First-principles data

Within r²SCAN, Ni1 Pt2 Ti1(110) surface (P4/mmm, no. 123) (spin-restricted) is found to have a surface energy γ of 2.5 J m⁻².

Within r²SCAN, Ba1 Pd3 Sb4(131) surface (Cmcm, no. 63) is found to have a surface energy γ of 0.5 J m⁻².

Within r²SCAN+rVV10, the (010) surface of Na4InGa3Bi2Sb14 (Pm) is found to have a surface energy γ of 0.7 J m⁻².

Within r²SCAN, B1 Ir2(20-21) surface (P6<sub>3</sub>/mmc, no. 194) is found to have a surface energy γ of 2.1 J m⁻².

Within r²SCAN, Ge4 Te5(0001) surface (P-3m1, no. 164) is found to have a surface energy γ of 0.1 J m⁻².

Al1 H1 V3(110) surface (P4<sub>2</sub>/mnm, no. 136) was studied in r²SCAN, where its surface energy γ equals 2.5 J m⁻².

Within r²SCAN+rVV10, As3 Ba2 In2 Pt1(20-21) surface (P-6m2, no. 187) is found to have a surface energy γ of 0.8 J m⁻².

Co1 Ni2 Si6(111) surface (Cmcm, no. 63) (spin-restricted) was studied in GGA-PBEsol, where its surface energy γ equals 1.7 J m⁻².

Ba1 Ga2 La2 O8 Pb1(110) surface (P2<sub>1</sub>, no. 4) was studied in r²SCAN, where its surface energy γ equals 0.9 J m⁻².

Within r²SCAN, As2 Cs2 O16 Sn1 Ti1 W2(001) surface (P1, no. 1) (remark: may be polar) is found to have a surface energy γ of 0.7 J m⁻².

Within r²SCAN, Al2 Be1 N4 Si1(102) surface (I-42m, no. 121) is found to have a surface energy γ of 2.6 J m⁻².

Sn1 Ti1(10-11) surface (P6<sub>3</sub>/mmc, no. 194) was studied in r²SCAN, where its surface energy γ equals 1.0 J m⁻².

Within r²SCAN, the (111) surface of inverse Heusler Fe2CoSi (F-43m) is found to have a surface energy γ of 2.6 J m⁻².

Within r²SCAN, Ca1 N5 O1 Ta3(100) surface (P1, no. 1) (remark: may be polar) is found to have a surface energy γ of 1.7 J m⁻².

Al1 B2 Cr1 O6(20-1) surface (C2/m, no. 12) was studied in r²SCAN, where its surface energy γ equals 1.2 J m⁻².

Ga1 N2 Y3(10-10) surface (P6<sub>3</sub>/mmc, no. 194) was studied in r²SCAN, where its surface energy γ equals 1.1 J m⁻².